RPBE run on sulfur grain boundary diffusion in fcc copper at the Σ9 (114)[11̄0] symmetric tilt GB (remark: the same calculation in r2SCAN missed its lab check) finished: E_m of the substitutional S–Cu vacancy pair along [11̄0] = 0.53 eV, E_m of the substitutional S–Cu vacancy pair along [221̄] = 0.75 eV, activation energy for migration of the S interstitial or interstitialcy along [11̄0] = 0.32 eV, activation energy for migration of the S interstitial or interstitialcy along [221̄] = 1.13 eV